First-principles data

[HSE06-D3(BJ)//r²SCAN+rVV10] gaseous GaF2Br (remark: only r2SCAN+rVV10 has a lab check's verdict): dimerisation energy (per dimer, negative if bound) = -1.63 eV
[PBEsol on HSE06 geometries] IGZO (P2/m, monoclinic), chromium dopant on a gallium site (Cr_Ga), Ga and Zn ordered in rows, charge +1, spin 1, about Cs symmetry, nucleus: Zn with 4 O at 1.96 to 2.01 Å, 3.23 Å from the atom with the most spin, mean of 2 alike (remark: the isotropic part lacks core polarization): isotropic ⁶⁷Zn hyperfine coupling a = 4.95 MHz, axial ⁶⁷Zn hyperfine coupling b (A∥ = a + 2b) = 0.22 MHz
[r²SCAN + Landauer transport] the Σ11 (441)/(-2-25)[1-10] asymmetric tilt grain boundary in bcc W (remark: this method missed its lab check; may not be converged): specific resistance = 1.81 fΩ m², mean electron reflection probability (incident from the (441) grain) = 59.4 %, mean electron reflection probability (incident from the (-2-25) grain) = 60.9 %, Landauer conductance per area = 0.3312 ×10¹⁵ S/m²
[optB88-vdW//rev-vdW-DF2] NH3 adlayer on Si-terminated C54-TiSi2(111), 1.36 nm² surface supercell (remark: not checked against measurements; the surface itself rearranges; a forced packing, past saturation): mean adsorption energy per adsorbate (negative if bound) (5.9 per nm²) = -0.11 eV
[rev-vdW-DF2] Al(CH3CH(CH2)CH3)F adsorbed on Al-terminated γ-TiAl(110): shortest bond from adsorbate Al to surface Ti = 2.67 Å, shortest bond from adsorbate Al to surface Al = 2.74 Å, shortest bond from adsorbate F to surface Al = 1.87 Å, Al-C bond length within the adsorbate = 1.98 Å, C-C bond length within the adsorbate = 1.53 Å, Al-F bond length within the adsorbate = 1.89 Å
[DFT-PBEsol] wurtzite-type Al0.67Sc0.33N with yttrium substituted on 8.33% of the cation sites, (0001) thin film under +1% biaxial strain, one quasirandom Al28Sc16Y4N48 supercell (remark: not checked against measurements): lattice constant a = 3.367 Å, lattice constant c = 4.910 Å
[DFT-r2SCAN] cobalt disilicide (Fm-3m, cubic), free-standing 0.71 nm thick (100) film, 5 atomic layers, Si-terminated on both sides, ordered O adlayer of 7.1 atoms/nm² on the top surface, T = 300 K, transport along [001] (remark: not checked against measurements): ballistic conductance per width = 5.84 G₀/nm, ballistic conductance per cross-sectional area = 0.639 ×10¹⁵ S/m², ratio to the bulk's ballistic conductance per area = 0.806, ratio to the bulk's conductivity (at the same constant relaxation time) = 0.499, ratio to the clean film's ballistic conductance (along the same crystal direction) = 0.726
[transition-state theory on RPBE//r²SCAN+rVV10] 2×2 adatom structure of clean Ge(111), reaction SiH3CH3(g) → SiH2CH3* + H* (dissociative adsorption; SiH2CH3 goes to the Ge rest atom and H to the Ge adatom) at an adatom and the nearest rest atom (bare Ge and bare Ge), surface cell area 1.66 nm² (remark: r2SCAN+rVV10 missed its lab check on barriers; a lower path may exist): log10 of the rate of crossing the barrier in s⁻¹ (from the gas at 1 Torr, per free site, 300 °C) = -8.7, log10 of the rate of crossing the barrier in s⁻¹ (from the gas at 1 Torr, per free site, 400 °C) = -7.1, log10 of the rate of crossing the barrier in s⁻¹ (from the gas at 1 Torr, per free site, 500 °C) = -6.0